Calculated properties

| Compound | Symmetry | Case | Functional | Remark | Result |
|---|---|---|---|---|---|
| ZnAlCu2Mg8 | P422, tetragonal | uniaxial strain ε = +0.5% along [001] | SevenNet-l3i5 (machine-learned potential) | - | lowest optical phonon at the zone centre (negative if imaginary) 91.48 cm⁻¹ |
| Al2Ti2Zr | P4/mbm, tetragonal | - | GGA-PBEsol | - | lowest optical phonon at the zone centre (negative if imaginary) 95.62 cm⁻¹ |
| Ga3In2BAs6 | Pmm2, orthorhombic | - | PET-OMat-S (machine-learned potential) | - | lowest optical phonon at the zone centre (negative if imaginary) 39.99 cm⁻¹; mean lattice thermal conductivity at 300 K 8.378 W/(m K); mean lattice thermal conductivity at 300 K with a single isotope of each element 8.445 W/(m K) |
| MnScAsO | P4/nmm, tetragonal | under biaxial strain of -0.5% in the (001) plane | GGA-PBEsol | - | lowest optical phonon at the zone centre (negative if imaginary) 81.15 cm⁻¹ |
| Sc2SbBi | P63/mmc, hexagonal | - | HSE06 | - | lowest optical phonon at the zone centre (negative if imaginary) 57.79 cm⁻¹ |
| β-magnesium silver antimonide | - | under biaxial strain of +2.25% in the (100) plane, other dimensions fixed | HSE06 | - | lowest optical phonon at the zone centre (negative if imaginary) 39.07 cm⁻¹ |
| V3S2 | I4/mmm, tetragonal | - | rVV10 | - | lowest optical phonon at the zone centre (negative if imaginary) 80.68 cm⁻¹ |
| Ru4MoY3 | P4/mmm, tetragonal | - | HSE06 | - | lowest optical phonon at the zone centre (negative if imaginary) 61.39 cm⁻¹ |
| Ba4PBiO | I4mm, tetragonal | [100], [001] shear strain component = +1.5% | HSEsol | - | lowest optical phonon at the zone centre (negative if imaginary) 32.79 cm⁻¹ |
| Al3InZn | Cm, monoclinic | - | GGA-PBEsol | - | lowest optical phonon at the zone centre (negative if imaginary) 69.42 cm⁻¹ |
| Rh2Cu3 | R-3m | +1.5% biaxial strain in the (0001) plane | GGA-PBEsol | - | lowest optical phonon at the zone centre (negative if imaginary) 74.25 cm⁻¹ |
| GaSeBr | P21/m, monoclinic | - | SevenNet-0+D3(BJ) (machine-learned potential) | doubtful: it relaxed to a cell whose proportions differ from the given one's by over 8% | lowest optical phonon at the zone centre (negative if imaginary) 48.41 cm⁻¹ |
| Ni2Ti | Cmcm, orthorhombic | uniaxial strain ε = +2% along [010] | GGA-PBEsol | - | lowest optical phonon at the zone centre (negative if imaginary) 124.4 cm⁻¹ |
| BSi2As | I-42d, tetragonal | under biaxial strain of +1.5% in the (001) plane | PBEsol+D3 | - | lowest optical phonon at the zone centre (negative if imaginary) 146.8 cm⁻¹ |
| V6N | P-31m, trigonal | - | r²SCAN | - | lowest optical phonon at the zone centre (negative if imaginary) -100.9 cm⁻¹ |
| PbBaSO6 | P312, trigonal | - | r²SCAN | - | lowest optical phonon at the zone centre (negative if imaginary) 69.18 cm⁻¹ |